Calculated properties

formula  method  remark  result
Cu (100) [Fm-3m] on a K₃OI (100) [Pm-3m] substrate  r²SCAN+rVV10  this method failed a lab check: work of separation  ideal work of separation 1.05 J/m^2
R-3m GaGeTe(0001) on Pnma SrGd2O4(001)  r²SCAN+rVV10  -  ideal work of separation 0.388 J/m^2; shortest nearest-neighbour distance across the interface 3.07 Å; interface dipole -0.0185 eV
CaWO₄ (001) [I4₁/a] on a Zr₃GeO₈ (001) [I-42m] substrate  r²SCAN+rVV10  -  ideal work of separation 2.28 J/m^2; shortest nearest-neighbour distance across the interface 2.20 Å; interface dipole -0.153 eV
InN (10-10) [P6₃mc] on a Cu₂HgGeS₄ (001) [I-42m] substrate  r²SCAN+rVV10  -  ideal work of separation 1.15 J/m^2; shortest nearest-neighbour distance across the interface 1.89 Å; interface dipole -0.0131 eV
YBO₃ (100) [Cmcm] on a CuGaSe₂ (103) [I-42d] substrate  r²SCAN+rVV10  -  ideal work of separation 0.945 J/m^2; shortest nearest-neighbour distance across the interface 1.87 Å; interface dipole -1.60 eV
MnAl (001) [P4/mmm] on a TiC (100) [Fm-3m] substrate  r²SCAN+rVV10  -  ideal work of separation 2.86 J/m^2; shortest nearest-neighbour distance across the interface 2.05 Å
MgSiN₂ (100) [Pna2₁] on a SnO₂ (110) [P4₂/mnm] substrate, fit 2  r²SCAN+rVV10  -  ideal work of separation 1.93 J/m^2; shortest nearest-neighbour distance across the interface 1.72 Å; interface dipole -0.537 eV
YF₃ (101) [Pnma] on a RbErO₂ (10-14) [R-3m] substrate  r²SCAN+rVV10  -  ideal work of separation 0.849 J/m^2; shortest nearest-neighbour distance across the interface 2.10 Å; interface dipole 2.03 eV
bilayer VGeTe₃  r²SCAN+rVV10  this method failed a lab check: work of separation  W_sep 0.303 J/m^2
P-6m2 WN(0001) on R-3m Sb2Te3(0001), fit 2  r²SCAN+rVV10  this method failed a lab check: work of separation  ideal work of separation 1.80 J/m^2
CuZn (110) coating on Sc₂O₃ (110) (bixbyite structure)  r²SCAN+rVV10  this method failed a lab check: a work of adhesion's change between two substrates  ideal work of separation 0.960 J/m^2; work of adhesion (capped at twice the metal surface energy) 0.957 J/m^2; Young contact angle θY 114 deg
R-3m Bi(0001) on C2/c CaGa4O7(20-1)  r²SCAN+rVV10  this method failed a lab check: work of separation  ideal work of separation 0.380 J/m^2